First-principles data

a single W adatom on two layers of pseudomorphic Rh on Ir(111) by r2SCAN+rVV10 (remark: not checked against measurements; the slab's magnetism may be an artefact; the added element's arrangement is assumed) -> E$_d$ (hopping, easiest direction) 0.525 eV
an As vacancy near the interface of pseudomorphic Al0.25Ga0.75As on GaAs(001), 6.4 Å into the GaAs from interface 1, at a site bonded to 4 Ga by HSE06 (remark: one site in one model; the defect moves or rebonds away from this site; not converged with the cell's size; this method missed its lab check; includes rebonding) -> ΔQ = (Σ m$_i$ ΔR_i²)^½ between charge states -1 and -3 21.6 amu^½ Å
MgO (space group Fm-3m), Al on Mg's site next to a vacancy of Mg, charge +1, spin 1, about C2v symmetry by DD-PBE0 on HSE06 geometries -> total spin-up minus spin-down population of the Al atoms 0.00 electrons, total spin-up minus spin-down population of the Mg atoms -0.02 electrons, total spin-up minus spin-down population of the O atoms 2.02 electrons
α-cristobalite SiO$_2$(101) surface with 4.9 single silanol groups per nm², band of the umbrella of SiH3 bonded to O (mixed with the Si-O stretch of O bonded to Hf and Si; one mode per cell) at the reacting site after the step Hf-O-H* + SiH3(NiPr2) → Hf-O-SiH3* + HNiPr2 (earlier: HfCl4 binds at O-H and loses Cl as HCl, then H2O replaces the grafted group's Cl with OH, releasing HCl (three times)), 1.6 nm² cell by r2SCAN+rVV10 (remark: the product may have lower forms) -> participation of the named motion in the band 66 %